tetragonal NbNaK2O4 (I-4) by PBEsol → calculated widest gap near the Fermi level 3.920 eV, calculated gap between filled and empty levels 3.920 eV
monoclinic ZnTlCl3 (C2/m), (001) slab, 14.6 Å thick film by HSE06 → surface energy 0.04 J/m2
tetragonal NiZnAu12Nb2 (I4/mmm) by r2SCAN (remark: doubtful: the cell and its end members may not have kept one structure) → energy of mixing from NbAu6Ni and NbAu6Zn in the P4/mmm structure -3.387 meV/atom
tetragonal Ti4CSb2 (I4/mmm) by PBEsol (remark: without LO-TO splitting) → highest zone-center phonon frequency 716 cm-1